## AlO$_3$Si, (10$\bar{1}$0)-oriented film, about 8 Å thick, orientation given in the ordered crystal's axes, with sulfur in place of the outermost oxygen
HSE results
calculated E$_g$ (direct): 4.435 eV

## tetragonal Ga$_5$O$_8$Zn (I$\bar{4}$m2, no. 119), neutral O vacancy (next to 3 Ga and 1 Zn), 28-atom host supercell
GGA-PBEsol results
density of states within about 0.4 eV of the Fermi energy: 0.106 states/eV per atom

## tetragonal AgAlCd$_2$S$_4$ (I$\bar{4}$2m, no. 121)
PET-OMat-S (machine-learned potential) results
bulk modulus K: 57 GPa

## (1 0 0) tetragonal KLaNaNbO$_5$ surface (P4/nmm, no. 129), thickness t = 11.5 Å
r2SCAN+rVV10 results
E$_{vac}$ − E$_{VBM}$: 4.69 eV